PBEsol run on Mo4P3As5 (Cm), Se substituting for As (site 3 of 5), 1 in 15 finished: electronic density of states near the Fermi level (within about 0.4 eV) = 0.371 states/eV per atom
vdW-DF-C09 run on PbBi3Fe3TiO12 (P1), neutral Pb_Bi (site 2 of 3), 40-atom host supercell, chemical potentials taken from the elemental phases (remark: not the ground state; doubtful: it includes the strain energy of another functional's geometry) finished: E_form = 0.0 eV